DFT results

| Compound | Space group | Case | Method | Mean outward relaxation of the nearest neighbours around the defect [Å] | Largest host-atom relaxation distance [Å] |
|---|---|---|---|---|---|
| Mo5Ag2 | I4/mmm | neutral Ag vacancy, 35-atom cell | DFT-r2SCAN | -0.111 | 0.354 |